DFT results

Ni1 Ru1 (#166), neutral boron at an interstitial site, calculated in a cell of 32 atoms | GGA-PBE | N(E) within ~0.4 eV of EF 1.330 states/eV per atom
L10 MnGa (P4/mmm), (110) surface, 11.3 Å film | GGA-PBE (remark: doubtful: it includes the strain energy of another functional's geometry) | E_surf 1.35 J m⁻²
low quartz (silica) | PBEsol+D3(BJ) | computed energy gap 5.81 eV; vs experiment: band gap 9.0 eV (quartz, approximate)
LiRuGa2 (Fm-3m), (110) surface, 10.7 Å film | GGA-PBEsol | E_vac − EF 4.27 eV
BiSbTe3 (P2/m), sheet, 2 layers | MACE-MPA-0 (machine-learned potential) (remark: doubtful: it includes the strain energy of another functional's geometry) | cleaving energy 0.03 J m⁻²
W2MoSi6 (C222), (001) surface, 13.3 Å film | vdW-DF (remark: doubtful: it includes the strain energy of another functional's geometry) | E_surf 1.85 J m⁻²
TaWMo3P5 (P3m1), neutral Mo vacancy (site 1 of 3), 30-atom cell | r²SCAN | N(E) within ~0.4 eV of EF 0.342 states/eV per atom
dhcp palladium, +1% biaxial strain in the (0001) plane | GGA-PBE | cell length a 2.807 Å | c 9.104 Å